Calculated properties

With MS1, we obtain for Eu₂SO₆ (space group C2/c) a density of states within about 0.4 eV of the Fermi energy of 0.597 states/eV per atom, a DOS spin polarization near EF of 100 % and a maximum local spin moment of 5.994 μ_B.
Calculations on a neutral Ti antisite on the Ru site (Ti_Ru) in Ti₂RuZn (space group P4/mmm) (32-atom host supercell) with PBEsol yield a density of states within about 0.4 eV of the Fermi energy of 0.723 states/eV per atom.
Calculations on a Cd dopant on a Ga site (Cd_Ga) in WCr₄Ga (space group F4̄3m) (1-in-4 replacement) with r2SCAN-L yield a density of states within about 0.4 eV of the Fermi energy of 0.657 states/eV per atom.
With SOGGA, we obtain for a neutral In-on-Ag antisite in La3RhAg2In3 (space group P31m) (27-atom cell) a density of states within about 0.4 eV of the Fermi energy of 0.854 states/eV per atom.
Calculations on Ba substituting for Sr in SrCa2Zn2 (space group C2/m) (1 in 5) with SOGGA yield a density of states within about 0.4 eV of the Fermi energy of 0.869 states/eV per atom.
Calculations on a neutral H interstitial in MnPt3Sb8 (space group R-3) (24-atom cell) with PBEsol (remark: not the ground state) yield a density of states within about 0.4 eV of the Fermi energy of 0.363 states/eV per atom, a DOS spin polarization near EF of -37.39 % and a net spin magnetization integrated over the cell of 4.364 μ_B.
With SCAN+rVV10, we obtain for a neutral vanadium antisite on the Al site in V₂Al (space group I4/mmm) (27-atom host supercell) a density of states within about 0.4 eV of the Fermi energy of 0.980 states/eV per atom.
Calculations on BaGaSnSb₃ (space group P2₁/m) with r2SCAN yield a density of states within about 0.4 eV of the Fermi energy of 0.202 states/eV per atom.